r²SCAN+rVV10 gives P4/mmm MnIr(112) on F-43m CdTe(110) (remark: this method failed a lab check: work of separation) an ideal work of separation (W_sep) of 1.83 J m⁻². r²SCAN+rVV10 with HSE06 band edges predicts that TiRe (111) (Pm-3m) deposited on YOF (0001) (R-3m) (remark: this method failed a lab check: a barrier's change between two metals on one substrate) has an n-type Schottky barrier height of 2.70 eV and a p-type Schottky barrier height of 3.96 eV. r²SCAN+rVV10 with HSE06 band edges gives the InSe (0001) (P6_3/mmc)/BaMg2Sb2 (0001) (P-3m1) heterojunction a VBM of InSe relative to BaMg2Sb2 of -1.26 eV and a CBM of InSe relative to BaMg2Sb2 of -1.30 eV. r²SCAN+rVV10 with HSE06 band edges predicts that the SrCaSi (001) (Pnma)/ZrO2 (111) (Fm-3m) heterojunction has a VBM of SrCaSi relative to ZrO2 of 3.99 eV and a CBM of SrCaSi relative to ZrO2 of -0.163 eV. r²SCAN+rVV10 with HSE06 band edges gives TaAs (101) (I4_1md) deposited on La2O2Te (103) (I4/mmm), lattice match 2 (remark: this method failed a lab check: a barrier's change between two metals on one substrate) an n-type Schottky barrier height of 1.18 eV and a p-type Schottky barrier height of 1.44 eV. r²SCAN+rVV10 with HSE06 band edges predicts that R-3 ZnPtF6(01-12) on R-3c Al2O3(0001) has a VBM of ZnPtF6 relative to Al2O3 of -1.20 eV and a CBM of ZnPtF6 relative to Al2O3 of -5.13 eV. r²SCAN+rVV10 with HSE06 band edges predicts that Pb (111) (Fm-3m) deposited on SrMg2Sb2 (0001) (P-3m1) (remark: this method failed a lab check: a barrier's change between two metals on one substrate) has an n-type Schottky barrier height of 0.722 eV and a p-type Schottky barrier height of 0.572 eV. r²SCAN+rVV10 with HSE06 band edges predicts that Fm-3m LiBr(110) on I-42d CuGaS2(110) has a VBM of LiBr relative to CuGaS2 of -2.14 eV and a CBM of LiBr relative to CuGaS2 of 1.81 eV. r²SCAN+rVV10 predicts that Fm-3m Cu(111) on Cmce Ba2PdF6(111), fit 2 has a closest atomic contact across the interface of 2.09 Å and an interface dipole potential of 2.12 eV. r²SCAN+rVV10 with HSE06 band edges predicts that an Ag (001)/HfO2 (−111) (baddeleyite type) stack has an n-type Schottky barrier height of 1.64 eV. r2SCAN predicts that ZrCu2Al5 [I4/mmm] has a ρ_calc of 4.88 g/cm^3, a formation energy with respect to competing phases of 19 meV per atom, a cohesive energy per atom of 4.30 eV/atom and an electronic DOS g(E_F) of 0.24 per eV per atom. r²SCAN+rVV10 gives YSi (010) (Cmcm) on top of SrCaGe (100) (Pnma) (remark: this method failed a lab check: work of separation) an ideal work of separation (W_sep) of 0.983 J m⁻². r²SCAN+rVV10 predicts that SrPd5 (0001) (P6/mmm) on top of Ta2N (0001) (P-31m) has an ideal work of separation (W_sep) of 5.63 J m⁻², a closest atomic contact across the interface of 2.66 Å and a contact potential difference of 0.209 eV. HSE06 + SOC gives the Al0.6875Ga0.3125Sb/Al0.6875Ga0.3125As0.625Sb0.375 heterojunction grown on GaAs0.375Sb0.625(001) a CBM of Al0.6875Ga0.3125As0.625Sb0.375 relative to Al0.6875Ga0.3125Sb of -0.0571 eV, a VBM of Al0.6875Ga0.3125Sb relative to Al0.6875Ga0.3125As0.625Sb0.375 of 0.452 eV, a computed bandgap of Al0.6875Ga0.3125Sb of 1.05 eV and a computed bandgap of Al0.6875Ga0.3125As0.625Sb0.375 of 1.45 eV. r²SCAN+rVV10 predicts that Y2Ti2O7 (110) (Fd-3m) on top of Ge (110) (Fd-3m) has an ideal work of separation (W_sep) of 0.805 J m⁻², a closest atomic contact across the interface of 1.92 Å and an interface dipole potential of -1.26 eV. r²SCAN+rVV10 with HSE06 band edges predicts that Fm-3m Pt(100) on R-3m CaCN2(01-12) (remark: this method failed a lab check: a barrier's change between two metals on one substrate) has an n-type Schottky barrier height of 2.93 eV and a p-type Schottky barrier height of 1.92 eV.